Simulation summary

Calculations on a neutral vacancy on the selenium sublattice (site 1 of 2) in monoclinic Cd₈S₃Se₃Te₂ (space group Pm, no. 6) (vs. pure elements, 32 atoms/cell) with hybrid DFT (HSE06) (remark: doubtful: it includes the strain energy of another functional's geometry) yield a defect formation energy of 3.09 eV.